First-principles data

According to PBEsol, Fe₂IrZn [No. 65] (↑↑↓ spin order) has a DOS near EF (about ±0.4 eV) of 1.034 states/eV per atom, a spin polarization near the Fermi level of -5.47 %, a maximum local spin moment of 2.308 μ_B and a ΔE vs. the FM-start solution of 62.26 meV per Fe atom.

At the PBEsol level, Ti₂Ta₂Cr₂C₃ [No. 12] shows a heat of formation of -0.48 eV atom⁻¹.

According to r²SCAN, AuAlSnSe₄ [No. 82] has a bulk modulus K of 35 GPa.

At the r²SCAN level, BeMn₃Te₄ [No. 115] (uniaxial ε_[110] = +2.25%, ε⊥ = 0) shows a total magnetic moment per atom of 0.00 μB per atom.